Simulation summary

Crystal  Space group  System  Functional  Remark  Result
YPt3P  No. 6  neutral Y self-interstitial, vs. pure elements, 30 atoms/cell  PET-OMAD-S (machine-learned potential)  -  defect formation energy 0.72 eV
InAlN2  No. 156  substitutional Pb on the Al site (site 2 of 2), biaxially strained by -0.75% in the ordered crystal's own (0001) plane, 1 out of 8  PBEsol  -  lattice constant a 3.287 Å; lattice constant c 11.12 Å; mean distance from the doped site to its 4 nearest neighbours 2.211 Å; change in volume per atom 1.907 %
CdHg4SSe4 (010) surface  No. 44  6.5 Å thin film  r2SCAN  -  calculated smallest direct gap 0.870 eV
Mg2Cu (010) surface  No. 70  4.5 Å thin film  r2SCAN  -  surface energy 1.06 J/m²
Zr3W3Al2C4  No. 164  neutral Al vacancy, periodic cell with 48 atoms  HSE06  -  density of states within about 0.4 eV of the Fermi level 0.315 states/eV per atom
Hf6Ti6AlIn3  Fmm2  -  MS-PBEl  -  density of states within about 0.4 eV of the Fermi level 0.951 states/eV per atom
InAu2Sb (11-20) surface  No. 166  10.4 Å thin film  HISS  -  calculated band gap 0.00 eV
La4SbSe2S  Imma  (110) surface, 15.2 Å film  HSE06  doubtful: it includes the strain energy of another functional's geometry  surface energy 0.48 J/m²
AuAsTe  No. 2  neutral interstitial Ar, periodic cell with 30 atoms  r2SCAN  -  density of states within about 0.4 eV of the Fermi level 0.325 states/eV per atom
Li2H4O2BrI  Pmm2  -  PBEsol  -  calculated widest gap near the Fermi level 3.881 eV; calculated gap between filled and empty levels 3.881 eV
W3MoCr2 (101) surface  No. 123  11.6 Å thin film  r2SCAN  -  work function 4.17 eV
SrNi4O8  No. 166  substitutional Al on the O site (site 2 of 2), 1 out of 16  vdW-DF2  -  calculated gap between filled and empty levels 0.000 eV
MnNi5Zn6 (001) surface  No. 71  5.6 Å thin film  HSE06  -  work function 4.36 eV
chalcopyrite copper thiogallate  -  substitutional Be on the Cu site, 1 out of 8  r2SCAN  -  substitution energy 0.62 eV
Na2PtTe2  No. 36  -  r2SCAN  -  mean electron mass 0.49 electron masses
Mg2Al3GaO8  No. 8  -  PBEsol  -  mean electronic relative permittivity 3.343; long-wavelength refractive index (mean over directions) 1.828